| Formula | Symmetry | Theory | Tc within anisotropic Migdal-Eliashberg theory at the r2SCAN level [K] |
|---|---|---|---|
| BaPtRa | R3m | anisotropic Eliashberg theory in r2SCAN | 0.0 |
| Al2Ge2Th | P-3m1 | anisotropic Eliashberg theory in r2SCAN | 1.1 |